Computed values

## Ga1 N1, Mn substituting for Ga next to Be substituting for Ga (MnGa–BeGa), charge -1, spin 2, about Cs symmetry, nucleus: Mn with 4 N at 1.92 to 2.04 Å, part of the defect and with the most spin
r²SCAN on HSE06 geometries results
remark: not checked against measurements
⁵⁵Mn NQCC (eQV_zz/h): 71.6 MHz

## gas-phase oxidative addition Ru(CH3)Cp(CO) + CH3OH → RuH(CH3O)(CH3)Cp(CO)
ωB97M-V//ωB97X-D3(BJ) results
remark: this method missed its lab check on transition metals' reaction enthalpies; the path may end in a higher isomer of the product
ΔH of reaction at 298 K: 6.2 kJ/mol
Gibbs free energy change for the reaction at 100 °C and 1 bar: 73.8 kJ/mol
Gibbs free energy change for the reaction at 200 °C and 1 bar: 92.1 kJ/mol
Gibbs free energy change for the reaction at 300 °C and 1 bar: 110.2 kJ/mol
Gibbs free energy change for the reaction at 400 °C and 1 bar: 128.2 kJ/mol

## gas-phase dissociation ZnMe(iBu) → Zn(iBu) + CH3
CCSD(T)//ωB97X-D3(BJ) results
remark: not checked against measurements
bond cleavage energy at 0 K: 3.16 eV

## gaseous Ru(MeCp)(dmpd), name: (2,4-dimethylpentadienyl)(methylcyclopentadienyl)ruthenium
binary-encounter-Bethe (BEB) theory on G0W0 levels//ωB97X-D3(BJ) results
remark: not checked against measurements
total electron-impact ionization cross section at 8 eV: 0.311 Å²
total electron-impact ionization cross section at 10 eV: 2.15 Å²
total electron-impact ionization cross section at 12 eV: 4.49 Å²
total electron-impact ionization cross section at 15 eV: 9.23 Å²
total electron-impact ionization cross section at 20 eV: 18.4 Å²
total electron-impact ionization cross section at 30 eV: 31.0 Å²

## Si–O bond cleavage in Si(OSiH$_3$)$_2$F-OSiH$_3$ (a cluster model of SiO$_2$) by aqueous NH$_2$OH attacking through its O atom, 3 additional explicit water molecules, 1 M etchant, associative mechanism
ωB97M-V/C-PCM//B3LYP-D4 results
remark: this method missed its lab check; the change with temperature is unreliable
common logarithm of the transition-state theory (TST) rate per bond per second in 1 molar etchant at 80 °C: -1.1

## aqueous cleavage of the Si-O bond of Si(OH)3-OGe(OH)3 (a cluster model of SiGe's oxide) by HF with H3PO4, extra explicit H2O: 3, etchant: 1 mol/L, preassociated, mechanism: associative
ωB97M-V/SMD//B3LYP-D4 results
remark: this method missed its lab check
electronic energy of the product complex relative to the isolated reactants: -82.3 kJ/mol

## SiO2 on 4H-SiC(11-20), Si vacancy (charge +2; 0.7 Å into the 4H-SiC from the interface; nearest its centre are C at 0.5 Å, O at 1.4 Å and C at 1.6 Å) in a stack
PBEsol on HSE06 geometries results
remark: atoms' shifts narrowly missed their lab check; one small model of the interface; includes a wider rearrangement of the stack; atoms move off their sites
change in initial-state C 1s binding energy caused by the defect at one atom 3.1 Å from its centre: 0.89 eV
change in initial-state Si 2p binding energy caused by the defect at one atom 3.2 Å from its centre: 1.87 eV
change in initial-state Si 2p binding energy caused by the defect at one atom 3.3 Å from its centre: 0.96 eV
change in initial-state C 1s binding energy caused by the defect at one atom 3.6 Å from its centre: 1.23 eV

## a free-standing (-111) film of 6 cation layers cut from monoclinic (P21/c) HfO2, 2×1 cell, bare, doped with 2 La for Hf and 1 O vacancy per 87 Å² cell, dopants in the outermost cation layer
PBEsol on r²SCAN+rVV10 geometries results
remark: not checked against measurements
ΔE$_{sol}$(La) (hex. La$_2$O$_3$ in, monoclinic HfO$_2$ out): -0.712 eV per La
E$_{vac}$ offset change vs. undoped film (dopant-side face − far face): -0.82 eV